Simulation summary

We ran optB88-vdW//rev-vdW-DF2 on adsorbed Al(CH3)2 on Al-terminated RuAl(100) carrying 22.3 pre-adsorbed Ru per nm² (surface cell area 1.07 nm²) (remark: the same calculation in rev-vdW-DF2 missed its lab check on clean surfaces; the program warned about an electronic state; an adsorbed state may be short-lived; the layer is metastable) and found that its formation energy relative to Al(s), CH4(g) and H2(g) is -1.85 eV and its adsorption energy relative to that on the clean surface (positive = destabilized) is -2.54 eV.